* BiSbSeTe2 [R3m, No. 160]: PET-MAD-S 1.6+D3(BJ) (machine-learned potential) elastic constant C44 20.74 GPa